Simulation summary

1. monoclinic Mg2Zn2SiGeS8 (#12): MACE-MPA-0 (machine-learned potential) B_0 73 GPa
2. (11-20) 1T-PdTe2 surface, 4.0 Å film: DFT (PBE) WF 3.8 eV
3. (010) orthorhombic TiSi surface (#65), 8.3 Å film: DFT (PBE) WF 3.3 eV
4. (110) CsCl-type VFe surface, 4.0 Å film: r²SCAN+rVV10 (remark: doubtful) WF 4.5 eV
5. 2H-MoSe2, neutral Li interstitial defect, 24-atom cell: PBE+D3(BJ) calculated widest band gap in the vicinity of the Fermi level 0.661 eV, calculated energy separation between the highest filled and lowest empty states 0.000 eV; vs measured: MoSe2 (P63/mmc): band gap 1.1 eV (n-type)
6. Al2SeS, neutral Al vacancy (next to 1 Al and 3 S) in a sheet, 36-atom cell: revPBE+D3(BJ) (remark: doubtful) WF 5.4 eV
7. Sr2Ca2SiGe (Pmn21), (100) surface, 9.8 Å film: DFT (PBEsol) mean distance to the closest neighbouring atom 2.990 Å, vertical distance between the film's topmost and bottommost nuclei 7.908 Å, shortest nearest-neighbor distance 2.856 Å
8. trigonal Hg2SSe (#156), substitutional Al on the Hg site (next to 1 S and 3 Se), 1 in 16: DFT (PBEsol) calculated energy separation between the highest filled and lowest empty states 0.000 eV
9. In3AlB2P3Sb3 (P31m): DFT (PBE) (remark: doubtful: it includes the strain energy of another functional's geometry) alloy formation enthalpy from the P3m1 parent compounds InAlPSb and InBPSb -13.13 meV/atom
10. orthorhombic Sn3SiGe4 (#38): DFT (PBE) mean separation ⟨d⟩ between silicon and its 6 closest neighbors 2.892 Å
11. monoclinic NaLiNb2Br12 (#7), 2D sheet, 1 layer: r²SCAN+rVV10 (remark: doubtful) VBM depth below vacuum 7.0 eV
12. triclinic MnS2 (#2), 2D sheet, 1 layer: PET-OMat-S+D3(BJ) (machine-learned potential) cleaving energy 0.5 J/m2
13. tetragonal Li2ClBr (#123), substitutional Mg on the Li site (next to 2 Br and 4 Cl), 1 in 16: DFT (PBEsol) (remark: doubtful: it includes the strain energy of another functional's geometry) substitutional energy 2.8 eV
14. (10-10) C14 ZrOs2 surface, 9.0 Å film: MACE-MPA-0 (machine-learned potential) surface energy per unit area 2.4 J/m2
15. Ge3Si2C (Cm), (010) surface, 5.4 Å film: DFT (r2SCAN) density of electronic states g(E) within roughly 0.2 eV on either side of the Fermi level 0.355 states/eV per atom
16. (010) orthorhombic CoNiSi2 surface (#26), 11.7 Å film: DFT (r2SCAN) density of electronic states g(E) within roughly 0.2 eV on either side of the Fermi level 0.449 states/eV per atom
17. rhombohedral Pr2TiAlO6 (#148): DFT (PBE) longitudinal sound speed in the polycrystalline material 6.113 km s⁻¹, polycrystalline shear wave velocity 3.231 km s⁻¹, Debye temperature (elastic) 476.1 K
18. (110) c-BP surface, 6.4 Å film: PBE+D3(BJ) VBM depth below vacuum 5.8 eV
19. tetragonal LaNi2Ge2 (#139): MACE-MPA-0 (machine-learned potential) V/N 18 Å3/atom
20. MoTe2, 2D sheet: HSE06@PBE calculated electronic band gap 1.5 eV
21. langasite-type Sr3Ga3Si2TaO14, neutral Ta-on-Ga antisite, 46-atom cell: DFT (r2SCAN) (remark: doubtful: the moment doesn't fit the electron count, so bands are partly filled on this k-mesh) total spin moment per cell 1 Bohr magnetons, maximum local spin moment 0.320 Bohr magnetons
22. (001) rock-salt HfC surface (#225), 9.3 Å film: RPBE WF 3.9 eV; vs measured: HfC (Fm-3m): work function 4 eV
23. Y2GeI2 (R-3m), sheet, 3 layers: r²SCAN+rVV10 calculated minimum direct band gap 0.791 eV
24. orthorhombic PbSe (#63), 2D sheet, 1 layer: PW91 calculated minimum direct band gap 1.241 eV; vs measured: bulk PbSe (rocksalt, Fm-3m): smallest direct gap 0.29 eV (300 K, direct)
25. IrCoSi2, film, in (001) orientation,, about 9 Å thick, with Pt for the outermost Ir: DFT (PBE) density of electronic states g(E) within roughly 0.2 eV on either side of the Fermi level 0.438 states/eV per atom
26. Pd4Te3SeS4 (P1): DFT (PBEsol) mean separation ⟨d⟩ between tellurium and its 3 closest neighbors 2.545 Å
27. (010) monoclinic CoNiAl5 surface (#8), 5.6 Å film: DFT (r2SCAN) density of electronic states g(E) within roughly 0.2 eV on either side of the Fermi level 0.570 states/eV per atom
28. trigonal InGa3As2Sb2 (#156), neutral Sb-on-As antisite (next to 3 Ga and 1 In), under +1.6% of biaxial strain in the (0001) plane, 32-atom cell, from the pure elements: PW91 (remark: doubtful: it includes the strain energy of another functional's geometry) defect formation enthalpy ΔH_f 0.1 eV
29. YAl2N3 (P-3m1), neutral Y vacancy, 24-atom cell: mBJ calculated widest band gap in the vicinity of the Fermi level 0.838 eV, calculated energy separation between the highest filled and lowest empty states 0.000 eV
30. (010) orthorhombic CaMgSi surface (#62), 8.8 Å film: PET-OMat-S+D3(BJ) (machine-learned potential) surface energy per unit area 1.2 J/m2
31. SnSi2CGe2 (Imm2), neutral Ge-on-Sn antisite, 30-atom cell: DFT (LDA) density of electronic states g(E) within roughly 0.4 eV on either side of the Fermi level 0.193 states/eV per atom
32. (110) AlSb surface, 13.1 Å film: HSE06@PBE calculated minimum direct band gap 1.771 eV; vs measured: bulk AlSb (F-43m): smallest direct gap 2.3 eV (300 K)